Within RPBE, Al substituting for Ni at the metastable form of the coincidence interface of NiAl(110) with N-terminated wurtzite AlN(000-1) (one antisite atom per 0.93 nm², matched at 8:11 surface cells, rotated by 12.4°, AlN strained by 3.7% and -2.7%) (remark: not checked against measurements; an idealized interface, with no sites tried inside the AlN; the clean interface may be only metastable) is found to have a segregation energy at the most stable site, relative to a substitutional site in bulk NiAl (negative = favorable segregation) of -2.38 eV.

Within rev-vdW-DF2, SiH$_{3}$CH$_{3}$* -> SiH$_{2}$CH$_{3}$* + H* on IrSi(011) with Si termination, in the b < a < c setting (remark: this method missed its lab check; the saddle has no imaginary mode on a rigid slab; it probably has a faster way to split; the saddle is mainly another motion than the bond's breaking) is found to have an intrinsic activation energy of the surface step, from the adsorbed reactant of 0.04 eV and an E$_{TS}$ relative to the gas-phase reactant of -0.35 eV.

A freestanding nanowire (growth direction [111], diameter 0.81 nm) of IrAl in Pm-3m, no. 221 (20 atoms per repeat, as Al10Ir10) was studied in r2SCAN, where its density of states at the Fermi level equals 0.444 states/(eV atom).

AlMe3 adsorbed on W(110), with half a layer of O in threefold hollows (2×1) (coverage 0.88 per nm², intact) was studied in r2SCAN+rVV10 (remark: not checked against measurements; counts from the monomer, though the vapour can be largely dimers; at best metastable, as a reacted form is lower in r2SCAN+rVV10), where its adsorption energy E$_{ads}$ (negative = exothermic) equals -1.35 eV.

Within RPBE//rev-vdW-DF2, the reaction MoNF4* → MoNF3* + F* on Mo/N-terminated β-Mo2N(001) (remark: the barrier may be too low, as DFT didn't follow the whole path) is found to have an intrinsic activation energy of the surface step, from the adsorbed reactant of 0.24 eV.

Ga-site P ($\mathrm{P_{Ga}}$) in CuAu-ordered Ga$_{0.5}$Al$_{0.5}$As (an ordered alloy) was studied in HSE06, where its E$_{ZPL}$ (hole capture, initial charge 0) equals 1.07 eV, its Franck-Condon shift d$_{FC}$ for capture of a hole by a center of charge 0 equals 1.08 eV, its mean phonon energy ħω for hole capture at q = 0 equals 8 meV, its lower bound on the electron–phonon coupling strength (Huang–Rhys S) for hole capture at defect charge 0 equals 130.9 and its classical barrier for nonradiative hole capture in charge state 0 equals 0.00 eV.

Within RPBE, the bound vacancy–boron pair in cobalt in P6$_{3}$/mmc, no. 194 (ferromagnetic, vacancies in equilibrium, under 1 bar each of B2H6 and H2, if no compound forms) (remark: not checked against measurements) is found to have a log10 of the boron solubility (atoms per host atom) at 100 °C of -5.4.

Within PBE0-D3(BJ) on r2SCAN+rVV10 geometries, the reaction Si-N + H2O → Si-OH + H-N of one molecule with one Si-N bond in non-crystalline SiOCN with 11 atom % H (represented by Si$_{40}$O$_{40}$N$_{18}$C$_{10}$H$_{14}$) (at one 1.73 Å bond picked for a low transition state, with the attacked Si bonded to 2 O, 1 N and 1 C, and the leaving N to 3 Si at angles of 107° and 135° to the bond) (remark: the glass is a bond-switching model; the attacked bond doesn't fully break) is found to have a computed band gap E$_{g}$ at Γ for the transition structure of 6.53 eV and a computed supercell band gap at Γ in the product state of 6.62 eV.

the gas-phase dissociative electron attachment e⁻ + SnMe(NH2) → SnMe⁻ + NH2 was studied in PBE0-D3(BJ)//ωB97X-D3(BJ) (remark: not checked against measurements), where its thermochemical threshold at 0 K equals 2.21 eV.

Within r2SCAN+rVV10, HfCl4 adsorbed on a full inhibitor layer of 1,2-ethanedithiol (bound by ethanedithiol + NH2* → C2H5S2* + NH3; 3.4 per nm²), less one molecule per cell, on NH$_{2}$/NH-terminated amorphous Si$_{3}$N$_{4}$ (4.3 NH$_{2}$/nm², 4.3 NH/nm²) (1.16 nm² cell) (remark: one patch of a glass that a learned potential made; the reference layer relaxed to a lower form; the slab has a lower form) is found to have a closest Cl···H contact, Cl of the molecule to H of the surface of 2.25 Å, a d(Hf_mol···S_inh), shortest of 2.71 Å, a closest Hf···N contact, Hf of the molecule to N of the surface of 2.38 Å, a precursor Hf height above the top non-hydrogen atom of the undisturbed layer of -1.4 Å and a sum of the Bader net atomic charges over the adsorbed molecule of -0.16 e.

Within r2SCAN ΔSCF on r2SCAN+rVV10 geometries, a Cl atom (bonded to Ir of the surface; one of 3 alike) of reacted GeCl4 (split into ClGe (on Ir) and 3 × Cl (on Ir)) on Ir(111) with one fcc-bound O atom per four top-layer Ir atoms (2×2 periodicity) (coverage 0.98 per nm²) (remark: its lab check passed, but had no case like this; other products may be lower) is found to have a Cl 2p3/2 BE (vs. E$_{F}$, one-point calibration to experiment) of 196.88 eV.

gaseous ZrOBr (name: bromooxozirconium) was studied in binary-encounter-Bethe (BEB) theory on Hartree-Fock orbitals with an ωB97M-V threshold (remark: not checked against measurements; Hartree-Fock's electronic state may differ from DFT's), where its total ionization cross section at an incident electron energy of 50 eV equals 9.93 Å², its total ionization cross section at an incident electron energy of 70 eV equals 10.2 Å², its total ionization cross section at an incident electron energy of 100 eV equals 9.75 Å², its total ionization cross section at an incident electron energy of 200 eV equals 7.61 Å², its total ionization cross section at an incident electron energy of 500 eV equals 4.43 Å² and its total ionization cross section at an incident electron energy of 1000 eV equals 2.68 Å².

Within RPBE + Boltzmann transport with electron-phonon scattering, BaAg$_{2}$ in P6/mmm, no. 191 (remark: the same calculation in r2SCAN missed its lab check on Hall coefficients for a constant mean free path) is found to have an ordinary R$_{H}$ (B ∥ a, B → 0, 295 K) of -6.60 ×10⁻¹⁰ m³/C, a weak-field ordinary Hall constant at 295 K for a c-axis field (positive if hole-like) of -7.74 ×10⁻¹⁰ m³/C, an ordinary Hall effect (OHE) coefficient averaged over orientations at 295 K (weak field, negative for electrons) of -6.98 ×10⁻¹⁰ m³/C and a Hall mobility μ$_{H}$ limited by electron-phonon scattering (T = 295 K, from orientationally averaged quantities) of 47 cm²/Vs.

The reaction Si-H + H2 → Si-H + H2 of one molecule with one Si-H bond in a-Si:H with 10 at.% H (H$_{12}$Si$_{108}$ model) (at one 1.49 Å bond picked for a low transition state, with the attacked Si bonded to 2 H and 2 Si, and the leaving H to 1 Si) was studied in transition-state theory on r2SCAN+rVV10 (remark: not checked against measurements; a learned potential made the glass; other bonds change too; some cells of the glass have a lower form; may be several orders of magnitude too high; the highest of 2 saddles; rough, as the saddle's unstable mode wasn't resolved; a higher saddle may lie on the way; no tunnelling or back reaction), where its common logarithm of the rate per bond in s⁻¹ at sorption equilibrium with 1 bar of gas at 25 °C equals -25.9.

the reaction IrH$_{2}$F$_{2}$(g) → IrHF$_{2}$(g) + H(g) was studied in B2GP-PLYP-D3(BJ)//ωB97X-D3(BJ) (remark: not checked against measurements), where its BDE at 0 K equals 2.51 eV.

AlMe3 adsorbed on α-quartz SiO2(0001) with 9.7 F per nm² (coverage 0.70 per nm², intact) was studied in RPA@PBEsol//r2SCAN+rVV10 (remark: not checked against measurements; counts from the monomer, though the vapour can be largely dimers; at best metastable, as a reacted form is lower in r2SCAN+rVV10), where its adsorption energy E$_{ads}$ (negative = exothermic) equals -0.30 eV.